Simulation summary

compound & system & theory & remark & result \\
\hline
amorphous TiO2 with 4.1 OH per nm² & (1-ethyl-1,4-cyclohexadiene)(ethylbenzene)ruthenium adsorbed, 1.46 nm² cell & transition-state theory on rev-vdW-DF2//r2SCAN+rVV10 & not checked against measurements; crowded by its periodic images; one patch of a glass that a learned potential made & activation energy for molecular desorption from the Arrhenius equation at 250 °C 1.10 eV; log10[k_des,mol (s⁻¹)] at 150 °C 5.1; log10[k_des,mol (s⁻¹)] at 250 °C 7.7; log10[k_des,mol (s⁻¹)] at 350 °C 9.4; log10[k_des,mol (s⁻¹)] at 450 °C 10.6 \\
bare C54-TiSi2(001) & dicarbonyl(methylcyclopentadienyl)(nitrosyl)molybdenum adsorbed, 1.57 nm² cell & transition-state theory on rev-vdW-DF2//r2SCAN+rVV10 & not checked against measurements; the adsorbed molecule has a nearly broken bond; the slab has a lower form & activation energy for molecular desorption from the Arrhenius equation at 250 °C 4.20 eV; log10[k_des,mol (s⁻¹)] at 150 °C -27.9; log10[k_des,mol (s⁻¹)] at 250 °C -18.3; log10[k_des,mol (s⁻¹)] at 350 °C -11.8; log10[k_des,mol (s⁻¹)] at 450 °C -7.2 \\
bare TiN(100) surface & (2,4-dimethylpentadienyl)(ethylcyclopentadienyl)ruthenium adsorbed, supercell area of 1.16 nm² & transition-state theory on r2SCAN+rVV10 & not checked against measurements & activation energy for molecular desorption from the Arrhenius equation at 250 °C 1.09 eV; lg(A/s⁻¹) for desorption of the undissociated molecule, T = 250 °C 17.9; log10[k_des,mol (s⁻¹)] at 150 °C 4.9; log10[k_des,mol (s⁻¹)] at 250 °C 7.4; log10[k_des,mol (s⁻¹)] at 350 °C 9.0; log10[k_des,mol (s⁻¹)] at 450 °C 10.2 \\
amorphous SiO₂ film surface with an areal OH density of 4.1/nm² & (cyclopentadienyl)tris(dimethylamido)hafnium adsorbed on a full inhibitor layer of butyltrihydroxysilane (bound by Si(nBu)(OH)3 + H* → SiC4H11O2* + H2O; 2.8 per nm²), supercell area of 1.45 nm² & transition-state theory on r2SCAN+rVV10 & not checked against measurements; one patch of a glass that a learned potential made; the slab has a lower form; with estimated vibrations & activation energy for molecular desorption from the Arrhenius equation at 250 °C 0.88 eV; lg(A/s⁻¹) for desorption of the undissociated molecule, T = 250 °C 19.1; log10[k_des,mol (s⁻¹)] at 150 °C 8.6; log10[k_des,mol (s⁻¹)] at 250 °C 10.6; log10[k_des,mol (s⁻¹)] at 350 °C 11.9 \\
Ru(0001) (clean surface) & bis(ethylcyclopentadienyl)ruthenium adsorbed, supercell area of 1.01 nm² & transition-state theory on r2SCAN+rVV10 & crowded by its periodic images; the adsorbed molecule has a nearly broken bond & activation energy for molecular desorption from the Arrhenius equation at 250 °C 2.73 eV; lg(A/s⁻¹) for desorption of the undissociated molecule, T = 250 °C 18.4; log10[k_des,mol (s⁻¹)] at 150 °C -14.2; log10[k_des,mol (s⁻¹)] at 250 °C -7.9; log10[k_des,mol (s⁻¹)] at 350 °C -3.7; log10[k_des,mol (s⁻¹)] at 450 °C -0.7 \\
Cu(111) (clean surface) & HfCl4 adsorbed on a full inhibitor layer of 1,2,4-triazole (bound by triazole → C2H2N3* + ½ H2; 5.4 per nm²), supercell area of 1.48 nm² & transition-state theory on r2SCAN+rVV10 & not checked against measurements; with estimated vibrations & activation energy for molecular desorption from the Arrhenius equation at 250 °C 1.61 eV; lg(A/s⁻¹) for desorption of the undissociated molecule, T = 250 °C 16.8; log10[k_des,mol (s⁻¹)] at 150 °C -2.4; log10[k_des,mol (s⁻¹)] at 250 °C 1.3; log10[k_des,mol (s⁻¹)] at 350 °C 3.8 \\
AlN(0001) surface terminated by NH₂ on three quarters of the top Al and by NH₃ on the remaining quarter & acetic acid adsorbed, supercell area of 1.00 nm² & transition-state theory on r2SCAN+rVV10 & not checked against measurements; the polar slab has an unscreened field & activation energy for molecular desorption from the Arrhenius equation at 250 °C 0.56 eV; lg(A/s⁻¹) for desorption of the undissociated molecule, T = 250 °C 16.6; log10[k_des,mol (s⁻¹)] at 150 °C 9.9; log10[k_des,mol (s⁻¹)] at 250 °C 11.2; log10[k_des,mol (s⁻¹)] at 350 °C 12.0; log10[k_des,mol (s⁻¹)] at 450 °C 12.6 \\
W(110) (clean surface) & tris(cyclopentadienyl)lanthanum adsorbed, supercell area of 1.13 nm² & transition-state theory on optB88-vdW//r2SCAN+rVV10 & not checked against measurements; crowded by its periodic images; the adsorbed molecule has a nearly broken bond & activation energy for molecular desorption from the Arrhenius equation at 250 °C 2.98 eV; log10[k_des,mol (s⁻¹)] at 150 °C -16.0; log10[k_des,mol (s⁻¹)] at 250 °C -9.2; log10[k_des,mol (s⁻¹)] at 350 °C -4.6; log10[k_des,mol (s⁻¹)] at 450 °C -1.3 \\
amorphous WO₃ with 4.1 × 10¹⁴ OH/cm² (model of W native oxide) & MoO2Cl2 adsorbed on a full inhibitor layer of butanethiol (bound by BuSH + OH* → C4H9S* + H2O; 4.1 per nm²), supercell area of 1.46 nm² & transition-state theory on optB88-vdW//r2SCAN+rVV10 & not checked against measurements; one patch of a glass that a learned potential made; with estimated vibrations & activation energy for molecular desorption from the Arrhenius equation at 400 °C 0.83 eV; log10[k_des,mol (s⁻¹)] at 250 °C 9.7; log10[k_des,mol (s⁻¹)] at 400 °C 11.5; log10[k_des,mol (s⁻¹)] at 550 °C 12.6 \\
(2×1)-reconstructed Si(100) with each dimer capped by one OH and one H (OH groups all on the same side of the row) & aniline adsorbed, supercell area of 1.18 nm² & transition-state theory on optB88-vdW//r2SCAN+rVV10 & not checked against measurements & activation energy for molecular desorption from the Arrhenius equation at 250 °C 0.77 eV; log10[k_des,mol (s⁻¹)] at 150 °C 8.7; log10[k_des,mol (s⁻¹)] at 250 °C 10.4; log10[k_des,mol (s⁻¹)] at 350 °C 11.6; log10[k_des,mol (s⁻¹)] at 450 °C 12.4 \\
hydroxylated m-ZrO₂(1̄11) with 4.5 × 10¹⁴ bridging OH/cm² & tricarbonyl(1,3-cyclohexadiene)ruthenium adsorbed, supercell area of 1.33 nm² & transition-state theory on rev-vdW-DF2//r2SCAN+rVV10 & not checked against measurements & activation energy for molecular desorption from the Arrhenius equation at 250 °C 0.55 eV; log10[k_des,mol (s⁻¹)] at 150 °C 11.7; log10[k_des,mol (s⁻¹)] at 250 °C 13.0 \\
bare Mo(110) & Mo(C6H6)2 adsorbed, 1.12 nm² cell & transition-state theory on r2SCAN+rVV10 & a structure isn't fully relaxed; crowded by its periodic images; the adsorbed molecule has a nearly broken bond & activation energy for molecular desorption from the Arrhenius equation at 250 °C 4.64 eV; lg(A/s⁻¹) for desorption of the undissociated molecule, T = 250 °C 17.9; log10[k_des,mol (s⁻¹)] at 150 °C -37.4; log10[k_des,mol (s⁻¹)] at 250 °C -26.8; log10[k_des,mol (s⁻¹)] at 350 °C -19.6; log10[k_des,mol (s⁻¹)] at 450 °C -14.5 \\
amorphous Si₃N₄ with 4.3 NH₂ and 4.3 NH per 100 Å² of surface & tris(acetylacetonato)ruthenium adsorbed on a full inhibitor layer of acetic acid (bound by AcOH + NH2* → C2H3O2* + NH3; 4.3 per nm²), less one molecule per cell,, supercell area of 1.16 nm² & transition-state theory on optB88-vdW//r2SCAN+rVV10 & not checked against measurements; one patch of a glass that a learned potential made; the slab has a lower form; with estimated vibrations & activation energy for molecular desorption from the Arrhenius equation at 250 °C 1.44 eV; log10[k_des,mol (s⁻¹)] at 150 °C 2.1; log10[k_des,mol (s⁻¹)] at 250 °C 5.4; log10[k_des,mol (s⁻¹)] at 350 °C 7.6 \\
hydroxylated rutile SnO2(110), with 4.7 terminal OH and 4.7 bridging OH per nm² & (dimethylamino)trimethylsilane adsorbed, 1.29 nm² cell & transition-state theory on rev-vdW-DF2//r2SCAN+rVV10 & not checked against measurements; a lower, reacted state exists; sensitive to the slab's thickness & activation energy for molecular desorption from the Arrhenius equation at 250 °C 0.62 eV; log10[k_des,mol (s⁻¹)] at 150 °C 10.4; log10[k_des,mol (s⁻¹)] at 250 °C 11.8; log10[k_des,mol (s⁻¹)] at 350 °C 12.7 \\
amorphous HfO₂ film surface with an areal OH density of 6.7/nm² & tetrakis(dimethylamido)hafnium adsorbed on a full inhibitor layer of (dimethylamino)trimethylsilane (bound by SiMe3(NMe2) + H* → SiC3H9* + C2H7N; 2.5 per nm²), less one molecule per cell,, supercell area of 1.19 nm² & transition-state theory on r2SCAN+rVV10 & not checked against measurements; one patch of a glass that a learned potential made; with estimated vibrations & activation energy for molecular desorption from the Arrhenius equation at 250 °C 0.92 eV; lg(A/s⁻¹) for desorption of the undissociated molecule, T = 250 °C 19.1; log10[k_des,mol (s⁻¹)] at 150 °C 8.1; log10[k_des,mol (s⁻¹)] at 250 °C 10.2; log10[k_des,mol (s⁻¹)] at 350 °C 11.6 \\
amorphous Al₂O₃ with no terminating surface groups & MoO2Cl2 adsorbed on a full inhibitor layer of (dimethylamino)trimethylsilane (bound by SiMe3(NMe2) → SiC4H12N* + CH3*; 0.9 per nm²), supercell area of 1.11 nm² & transition-state theory on rev-vdW-DF2//r2SCAN+rVV10 & not checked against measurements; one patch of a glass that a learned potential made; with estimated vibrations & activation energy for molecular desorption from the Arrhenius equation at 400 °C 1.46 eV; log10[k_des,mol (s⁻¹)] at 250 °C 4.9; log10[k_des,mol (s⁻¹)] at 400 °C 8.0; log10[k_des,mol (s⁻¹)] at 550 °C 10.0 \\
model native oxide of Cu: Cu₂O(100), bridging OH coverage 5.6 per nm² & HfCl4 adsorbed on a full inhibitor layer of (dimethylamino)trimethylsilane (bound by SiMe3(NMe2) + H* → SiC3H9* + C2H7N; 2.8 per nm²), less one molecule per cell,, supercell area of 1.43 nm² & transition-state theory on HSE06-D3(BJ)//r2SCAN+rVV10 & not checked against measurements; with estimated vibrations & activation energy for molecular desorption from the Arrhenius equation at 250 °C 1.71 eV; log10[k_des,mol (s⁻¹)] at 150 °C -2.4; log10[k_des,mol (s⁻¹)] at 250 °C 1.5; log10[k_des,mol (s⁻¹)] at 350 °C 4.2 \\
Mo(CO)₆-treated amorphous Ta₂O₅ (4.7 OH/nm², Mo(CO)₅ adsorbed, CO released) & H2 adsorbed, supercell area of 1.27 nm² & transition-state theory on HSE06-D3(BJ)//r2SCAN+rVV10 & not checked against measurements; one patch of a glass that a learned potential made; the slab has a lower form & activation energy for molecular desorption from the Arrhenius equation at 250 °C 0.05 eV; log10[k_des,mol (s⁻¹)] at 150 °C 12.0; log10[k_des,mol (s⁻¹)] at 250 °C 12.2; log10[k_des,mol (s⁻¹)] at 350 °C 12.2; log10[k_des,mol (s⁻¹)] at 450 °C 12.3 \\
OH-terminated a-MoO₃ (4.1 OH/nm²) as a model for molybdenum native oxide & bis(cyclopentadienyl)dihydridomolybdenum adsorbed, supercell area of 1.46 nm² & transition-state theory on optB88-vdW//r2SCAN+rVV10 & not checked against measurements; one patch of a glass that a learned potential made & activation energy for molecular desorption from the Arrhenius equation at 250 °C 1.84 eV; log10[k_des,mol (s⁻¹)] at 150 °C -3.3; log10[k_des,mol (s⁻¹)] at 250 °C 0.9; log10[k_des,mol (s⁻¹)] at 350 °C 3.7; log10[k_des,mol (s⁻¹)] at 450 °C 5.8 \\
amorphous Si₂N₂O surface model with NH₂, OH and NH groups at respective areal densities of 1.7, 3.4 and 3.4 nm⁻² & HfCl4 adsorbed, supercell area of 1.18 nm² & transition-state theory on rev-vdW-DF2//r2SCAN+rVV10 & not checked against measurements; includes a surface proton's move; one patch of a glass that a learned potential made; the slab has a lower form & activation energy for molecular desorption from the Arrhenius equation at 250 °C 1.53 eV; log10[k_des,mol (s⁻¹)] at 150 °C -0.5; log10[k_des,mol (s⁻¹)] at 250 °C 3.0; log10[k_des,mol (s⁻¹)] at 350 °C 5.4; log10[k_des,mol (s⁻¹)] at 450 °C 7.1 \\